Within r²SCAN+rVV10, the etch step (*Si)(*SiH)Si(OH)2 + H2O(g) + H2O(g) → (*SiH)Si(OH)3 + *SiH + H2O(g) (H2O breaking the Si-Si back bond, with a second H2O as the proton's relay; once the site has reacted with 1 H2O) on Si(110) surface with each topmost Si atom bonded to one H atom (periodic slab with a lateral area of 1.25 nm²) is found to have an interatomic distance between the newly bonded Si and O atoms in the product of 1.64 Å and an interatomic distance between the newly bonded Si and H atoms in the product of 1.49 Å.
Within r²SCAN+rVV10, the reaction SiCl3* → SiCl2* + Cl* (further dissociation; following Si2Cl6 → SiCl3* + SiCl3*; the grafted Si is bonded to one O of the surface; SiCl3 = trichlorosilyl) on pristine α-Al2O3(0001) (1.37 nm² slab cell) is found to have an interatomic distance of the newly created Si-O bond in the reaction product of 1.64 Å.